DFT results

A Zn atom (neighbours O at 1.90, 1.94, 2.03 and 2.04 Å; nearest metal In at 2.87 Å; 4.36 Å from the defect) at an O vacancy holding two H (charge +1; as two H on metals; the missing O was bonded to 2 In and 1 Ga; nearest metals Ga at 1.7 Å, In at 2.0 Å, In at 2.4 Å, Ga at 3.3 Å and Zn at 3.9 Å) in a-InGaZnO4 (low density, 4.75 g/cc) was studied in HSE06 on r2SCAN geometries (remark: a learned potential made the glass; the structure isn't a minimum in HSE06; the isotropic part lacks core polarization; this form is never the stable one in HSE06), where its isotropic ⁶⁷Zn hyperfine coupling equals 9.8 MHz, its principal ⁶⁷Zn hyperfine value (smallest in size) equals 8.9 MHz, its principal ⁶⁷Zn hyperfine value (middle in size) equals 9.0 MHz and its principal ⁶⁷Zn hyperfine value (largest in size) equals 11.4 MHz.
Within r2SCAN meta-GGA, a Zn atom (neighbours O at 1.91, 1.94, 1.97 and 2.02 Å; nearest metal Zn at 2.97 Å; 3.43 Å from the defect) at an O vacancy (charge +1; the missing O was bonded to 2 Ga and 1 Zn; nearest metals Ga at 1.6 Å, Zn at 1.8 Å, Ga at 2.1 Å, Zn at 3.4 Å and Zn at 3.4 Å) in amorphous Ga-Zn-O with Ga:Zn = 1:5 (remark: not checked against measurements; a learned potential made the glass; the isotropic part lacks core polarization; this form is never the stable one in HSE06) is found to have an isotropic ⁶⁷Zn hyperfine coupling of -9.4 MHz, a principal ⁶⁷Zn hyperfine value (smallest in size) of -9.1 MHz, a principal ⁶⁷Zn hyperfine value (middle in size) of -9.3 MHz and a principal ⁶⁷Zn hyperfine value (largest in size) of -9.7 MHz.